| compound | symmetry | theory | remark | energy of formation [eV/atom] | experimental value |
|---|---|---|---|---|---|
| CaTiO2Te | P3m1, #156 | PBEsol | doubtful: it includes the strain energy of another functional's geometry | -2.35 | - |
| ordered Hf0.75Zr0.25N | Pm-3m, #221 | r2SCAN | - | -1.99 | - |
| fluorite-type cobalt disilicide | - | PBE | doubtful: it includes the strain energy of another functional's geometry | -0.41 | formation enthalpy = -24.6 kcal/mol (298 K) |
| Cu3Au-type Cu3Pd | - | PBEsol | - | -0.10 | - |
| Ti3NbCN3 | R3m | r2SCAN | doubtful: it includes the strain energy of another functional's geometry | -1.59 | - |
| ordered Ga0.5Al0.5Sb | R3m, #160 | PBE | - | -0.16 | - |
| B3AlN4 | P3m1, #156 | SevenNet-l3i5 (machine-learned potential) | - | -0.95 | - |
| FeCo2Ni | P4/mmm, #123 | SevenNet-l3i5 (machine-learned potential) | - | 0.01 | - |